DFT results

Within r²SCAN, CuIn2 (space group Fm-3m, #225) is found to have a CIE 1976 lightness of 91, a colour parameter a* of -5, a CIELAB b* (+ yellow, − blue) of -3 and a C* value in CIELAB color space of 5.
AgMgSc2 (space group Fm-3m, #225) was studied in r²SCAN, where its CIE 1976 lightness equals 75, its colour parameter a* equals -7, its CIELAB b* (+ yellow, − blue) equals 1 and its C* value in CIELAB color space equals 7.
MgY6Zn2 (space group Immm, #71) was studied in r²SCAN, where its CIE 1976 lightness equals 77, its colour parameter a* equals 6, its CIELAB b* (+ yellow, − blue) equals 1 and its C* value in CIELAB color space equals 6.
Within r²SCAN, SrTiNbIr2 (space group I-4m2) is found to have a CIE 1976 lightness of 72, a colour parameter a* of -2, a CIELAB b* (+ yellow, − blue) of 1 and a C* value in CIELAB color space of 2.
CaIn6Sn5 (space group Immm, #71) was studied in r²SCAN, where its CIE 1976 lightness equals 93, its colour parameter a* equals 0.00, its CIELAB b* (+ yellow, − blue) equals -1 and its C* value in CIELAB color space equals 1.
KLiAg2Cl6 (space group P1) was studied in r²SCAN+rVV10, where its CIE 1976 lightness equals 55, its colour parameter a* equals 3, its CIELAB b* (+ yellow, − blue) equals 20 and its C* value in CIELAB color space equals 20.
scandium(II) oxide (space group P63/mmc, #194) was studied in r²SCAN, where its CIE 1976 lightness equals 76, its colour parameter a* equals -1, its CIELAB b* (+ yellow, − blue) equals 8 and its C* value in CIELAB color space equals 8.
Within r²SCAN+rVV10, AsAuTe2 (space group P4/mmm, #123) is found to have a CIE 1976 lightness of 91, a colour parameter a* of -2, a CIELAB b* (+ yellow, − blue) of 2 and a C* value in CIELAB color space of 3.
Within r²SCAN, AuIn3PdSc3 (space group P-6, #174) is found to have a CIE 1976 lightness of 78, a colour parameter a* of 1, a CIELAB b* (+ yellow, − blue) of 6 and a C* value in CIELAB color space of 6.
Hg2Mg (space group I4/mmm, #139) was studied in r²SCAN, where its CIE 1976 lightness equals 90, its colour parameter a* equals 0.00, its CIELAB b* (+ yellow, − blue) equals -2 and its C* value in CIELAB color space equals 2.
Within r²SCAN, CaYAuSi3 (space group Fmmm) is found to have a CIE 1976 lightness of 74, a colour parameter a* of -4, a CIELAB b* (+ yellow, − blue) of 1 and a C* value in CIELAB color space of 5.
Au3Ge4IrSr2 (space group P-4m2, #115) was studied in r²SCAN, where its CIE 1976 lightness equals 77, its colour parameter a* equals 5, its CIELAB b* (+ yellow, − blue) equals 10 and its C* value in CIELAB color space equals 11.
Al5Pd2 (space group C2/c, #15) was studied in r²SCAN, where its CIE 1976 lightness equals 81, its colour parameter a* equals 1, its CIELAB b* (+ yellow, − blue) equals -2 and its C* value in CIELAB color space equals 2.
Cd2Mg6Pd (space group P-62m, #189) was studied in r²SCAN, where its CIE 1976 lightness equals 92, its colour parameter a* equals -1, its CIELAB b* (+ yellow, − blue) equals -1 and its C* value in CIELAB color space equals 2.
Ru2Te3Se (space group Pm) was studied in r²SCAN+rVV10, where its CIE 1976 lightness equals 74, its colour parameter a* equals 1, its CIELAB b* (+ yellow, − blue) equals 0.00 and its C* value in CIELAB color space equals 1.
Within r²SCAN, MgPd6Sn (space group P4/mmm, #123) is found to have a CIE 1976 lightness of 84, a colour parameter a* of -2, a CIELAB b* (+ yellow, − blue) of 5 and a C* value in CIELAB color space of 6.
Within r²SCAN, Ag4GaZn2 (space group Cmmm, #65) is found to have a CIE 1976 lightness of 83, a colour parameter a* of -1, a CIELAB b* (+ yellow, − blue) of -3 and a C* value in CIELAB color space of 3.
AlGa2Ta2 (space group C2/c, #15) was studied in r²SCAN, where its CIE 1976 lightness equals 76, its colour parameter a* equals -1, its CIELAB b* (+ yellow, − blue) equals 4 and its C* value in CIELAB color space equals 4.
Ga3SrY (space group Cmcm, #63) was studied in r²SCAN, where its CIE 1976 lightness equals 76, its colour parameter a* equals -2, its CIELAB b* (+ yellow, − blue) equals 9 and its C* value in CIELAB color space equals 9.
Within r²SCAN, Si3Y2Zn (space group Imm2, #44) is found to have a CIE 1976 lightness of 78, a colour parameter a* of -1, a CIELAB b* (+ yellow, − blue) of 3 and a C* value in CIELAB color space of 3.
Al12Ba2Pt7 (space group P-6, #174) was studied in r²SCAN, where its CIE 1976 lightness equals 77, its colour parameter a* equals 2, its CIELAB b* (+ yellow, − blue) equals 6 and its C* value in CIELAB color space equals 7.
Mo4Rh3Ir2 (space group C2/m) was studied in r²SCAN, where its CIE 1976 lightness equals 86, its colour parameter a* equals 0.00, its CIELAB b* (+ yellow, − blue) equals 1 and its C* value in CIELAB color space equals 1.
Ag2Au8Nb (space group C2/m, #12) was studied in r²SCAN, where its CIE 1976 lightness equals 85, its colour parameter a* equals -3, its CIELAB b* (+ yellow, − blue) equals 1 and its C* value in CIELAB color space equals 3.
Rh2WGa (space group P4/mmm) was studied in r²SCAN, where its CIE 1976 lightness equals 80, its colour parameter a* equals 1, its CIELAB b* (+ yellow, − blue) equals 1 and its C* value in CIELAB color space equals 1.
Within r²SCAN, Al5Rh4Zn (space group P4/mmm, #123) is found to have a CIE 1976 lightness of 78, a colour parameter a* of 3, a CIELAB b* (+ yellow, − blue) of 3 and a C* value in CIELAB color space of 4.
Within r²SCAN, NbPt12Zn3 (space group P4/mmm, #123) is found to have a CIE 1976 lightness of 85, a colour parameter a* of -1, a CIELAB b* (+ yellow, − blue) of 4 and a C* value in CIELAB color space of 4.
Within r²SCAN+U+rVV10, CuMn2O6 (space group P-31m, #162) is found to have a CIE 1976 lightness of 58, a colour parameter a* of -2, a CIELAB b* (+ yellow, − blue) of 2 and a C* value in CIELAB color space of 3.
Zr3Ta2Ge3 (space group P63/mcm) was studied in r²SCAN, where its CIE 1976 lightness equals 78, its colour parameter a* equals 0.00, its CIELAB b* (+ yellow, − blue) equals 3 and its C* value in CIELAB color space equals 3.
GeMg2Ru2 (space group P4/mbm, #127) was studied in r²SCAN, where its CIE 1976 lightness equals 78, its colour parameter a* equals 1, its CIELAB b* (+ yellow, − blue) equals 14 and its C* value in CIELAB color space equals 14.
Within r²SCAN, Pd3S2 (space group C2/c, #15) is found to have a CIE 1976 lightness of 76, a colour parameter a* of 1, a CIELAB b* (+ yellow, − blue) of 9 and a C* value in CIELAB color space of 9.
AlCu4ScTiZn (space group P4/mmm, #123) was studied in r²SCAN, where its CIE 1976 lightness equals 71, its colour parameter a* equals 5, its CIELAB b* (+ yellow, − blue) equals 5 and its C* value in CIELAB color space equals 7.
CaPt2ScZn2 (space group P-3m1, #164) was studied in r²SCAN, where its CIE 1976 lightness equals 81, its colour parameter a* equals 3, its CIELAB b* (+ yellow, − blue) equals 10 and its C* value in CIELAB color space equals 11.